Simulation summary

Calculations on the (211) surface of SrRu4Sb12 [Im-3] (ending in Sb over Sb and SrRu2 and, on the other side, ending in Sb over Sb and Sb) with r²SCAN yield a mean specific surface energy of 1.08 J m-2 and a mean tensile surface stress averaged over in-plane directions of 0.5 N/m. Calculations on the L12 Ni3Fe (110) surface [No. 221] (terminated by FeNi over 2 Ni and, on the other side, terminated by 2 Ni over FeNi) with r²SCAN yield a mean specific surface energy of 2.64 J m-2 and a mean tensile surface stress averaged over in-plane directions of 1.6 N/m. Calculations on the (110) surface of L12 HfAl3 [Pm-3m] (ending in HfAl over 2 Al and, on the other side, ending in 2 Al over HfAl) with r²SCAN yield a mean specific surface energy of 1.60 J m-2 and a mean tensile surface stress averaged over in-plane directions of 1.9 N/m. With r²SCAN, we obtain for the cubic In3SeS3 (211) surface [No. 217] (terminated by half a layer of S over In2S2 and, on the other side, terminated by half a layer of S over In3SeS3) a mean specific surface energy of 0.27 J m-2 and a mean tensile surface stress averaged over in-plane directions of 0.4 N/m. Calculations on the (101) surface of Zr2CuSb3 [P-4m2] (ending in Sb over Cu and, on the other side, ending in Sb over Sb and Zr) with r²SCAN yield a mean specific surface energy of 1.15 J m-2 and a mean tensile surface stress averaged over in-plane directions of 0.7 N/m. Calculations on the orthorhombic Gd-Sn compound Gd3Sn7 (001) surface [No. 65] (terminated by GdSn4 over Gd2Sn3 and, on the other side, terminated by Gd2Sn3 over GdSn4) with r²SCAN yield a mean specific surface energy of 0.91 J m-2 and a mean tensile surface stress averaged over in-plane directions of 1.2 N/m. Calculations on the monoclinic Sr-Ca-Ag compound Sr2Ca3Ag2 (20-1) surface [No. 12] (terminated by Sr over Sr and, on the other side, terminated by Ca over Ag, Ca and Ag) with r²SCAN yield a mean specific surface energy of 0.49 J m-2 and a mean tensile surface stress averaged over in-plane directions of 0.2 N/m. Calculations on the (20-1) surface of MnC2O4·2H2O [C2/c] (ending in 2 H over O and, on the other side, ending in MnC2O4 over 2 H) with r2SCAN+U+rVV10 yield a mean specific surface energy of 0.35 J m-2 and a mean tensile surface stress averaged over in-plane directions of 0.6 N/m. With r²SCAN, we obtain for the trigonal Ni-Ga compound Ni2Ga3 (10-10) surface [No. 164] (terminated by Ga over NiGa and, on the other side, terminated by NiGa over NiGa) a mean specific surface energy of 1.53 J m-2 and a mean tensile surface stress averaged over in-plane directions of 1.2 N/m. Calculations on the (111) surface of CaMgNi4 [F-43m] (ending in half a plane of Ni over Ca and, on the other side, ending in half a plane of Ni over Mg) with r²SCAN yield a mean specific surface energy of 1.51 J m-2 and a mean tensile surface stress averaged over in-plane directions of 2.3 N/m. With r²SCAN, we obtain for the tetragonal holmium nickel boride HoNiB4 (110) surface [No. 139] (terminated by B over Ho and, on the other side, terminated by B over Ni) a mean specific surface energy of 2.58 J m-2 and a mean tensile surface stress averaged over in-plane directions of 1.7 N/m. With r²SCAN, we obtain for the hexagonal iron silicide Fe2Si (11-20) surface [No. 189] (terminated by Fe over 3 Si and, on the other side, terminated by 2 Fe over Fe) a mean specific surface energy of 2.31 J m-2 and a mean tensile surface stress averaged over in-plane directions of 2.0 N/m.